Computed values

We ran r2SCAN molecular dynamics on the recoil ejection of O from the surface of initially bare TiN(100), then modified (N replaced by O: 5.6 per nm²) (kick along the outward normal to the O atom, which has 5 O-Ti bonds to the surface and lies 0.16 Å below the highest atom, 0.71 nm² cell at 0 K, one trajectory after a recoil of 9.549 eV) and found that its potential energy change ΔV at 49.33 fs along the trajectory is 7.81 eV and its potential energy change ΔV at 59.49 fs along the trajectory is 7.91 eV. When CFCl₂⁺ formation from gas-phase CF₂Cl₂ (e⁻ + CF₂Cl₂ → CFCl₂⁺ + F + 2e⁻) is calculated with ωB97M-V//ωB97X-D3(BJ), the thermodynamic energy threshold E_thr at 0 K is 13.04 eV. When an O atom (bonded to 2 In and 1 Zn; 3.60 Å from the defect) at interstitial H (charge -1; as a hydroxyl; nearest metals Zn at 2.3 Å, Ga at 2.5 Å, In at 2.5 Å, Zn at 2.7 Å and Ga at 2.8 Å) in a-InGaZnO (In:Ga:Zn = 4:1:1) is calculated with LAK on r2SCAN geometries (remark: such values missed their lab check; a learned potential made the glass; it may ionize in a larger cell; metals trap two of the electrons, and in HSE06 such forms are almost never as stable as charge +1), the ¹⁷O quadrupolar coupling constant C_Q is 3.75 MHz. When O-vacancy defect near the interface of an amorphous SiO₂ film on amorphous InGaZnO₄ (4.2 Å into the amorphous InGaZnO4 from interface 1, at a site bonded to 1 Ga + 2 In) is calculated with HISS (remark: one site in one model; a metastable level in HSE06; the glass itself may hold the carrier; not converged with the cell's size; the same calculation in HSE06 missed its lab check), the +1/0 CTL referenced to the VBM of amorphous InGaZnO₄ is 2.68 eV. We ran ωB97M-V//r2SCAN+rVV10 on the reaction Sc* + 3 F* + Sn(acac)2(g) → Sc vacancy + ScF2(acac)(g) + SnF(acac)(g) at a top Sc atom (originally bonded to 6 F) on ScF3(100) at its sixfold site (1.62 nm² cell) (remark: r2SCAN+rVV10 missed its lab check on which materials etch; includes a rearrangement of the surface; the vacancy's form may be peculiar to r2SCAN+rVV10) and found that its total reaction energy per atom removed is 3.48 eV. When an O atom (bonded to 3 In and 2 Ga; 3.95 Å from the defect) at interstitial H (charge -1; as a hydroxyl; nearest metals Zn at 2.4 Å, Zn at 2.5 Å, In at 2.6 Å, Zn at 3.0 Å and Ga at 3.4 Å) in InGaZnO₄ in the amorphous phase is calculated with HSE06 on r2SCAN geometries (remark: such values missed their lab check; a learned potential made the glass; metals trap two of the electrons, and in HSE06 such forms are almost never as stable as charge +1; the sign means little, as η is near 1), the ¹⁷O quadrupolar coupling constant C_Q is 2.78 MHz. We ran ωB97M-V with measured sublimation enthalpies on the reaction Rh(C2H4)2(acac)(g) → Rh(s) + 7/2 C2H4(g) + 2 CO(g) + 1/2 H2(g) (acac: acetylacetonate) (remark: this method missed its lab check) and found that its ΔH_298K for the reaction is 2.00 eV. When one Ar atom in silicon (amorphous, hydrogenated, 10 at.% H, cell formula H₁₂Si₁₀₈) (at one cell's lowest site, centred 2.19 Å from the nearest atom of the undisturbed glass, closest contact Ar to H 2.48 Å) is calculated with rev-vdW-DF2 on r2SCAN+rVV10 geometries (remark: not checked against measurements; a learned potential made the glass), the insertion energy (from the gas phase, negative when bound) is 0.18 eV.